First-principles data

Task: estimate the r²SCAN+U shifted to the HSE06 gap result for Ag2Cl8TlU (#2).
Answer: calculated E_onset − Eg 0.02 eV, direct optical absorption onset E_onset at 10 μm⁻¹ 4.11 eV, absorption coefficient at 589 nm from direct transitions 2.6 per μm and maximum theoretical PV efficiency for a 0.5-micrometer-thick absorber (direct absorption only) 29.3 %

Task: estimate the DFT-r2SCAN result for MoTiZn4 (#216).
Answer: real part of the dielectric constant at a wavelength of 633 nm 2.0 and imaginary part of the dielectric function at 633 nm 26